First-principles data

At the strained cells' levels (r2SCAN, without spin-orbit coupling) level, Zn5SeS4 (I-4) (temperature: 900, bands: hse06, carriers: electrons, doping: 19) shows an electron deformation potential of 6.5 eV.
According to strained cells' levels (r2SCAN, without spin-orbit coupling), Rb2CuTaTe4 (Fddd) (temperature: 600, bands: hse06, carriers: electrons, doping: 19) has an electron deformation potential of 0.5 eV.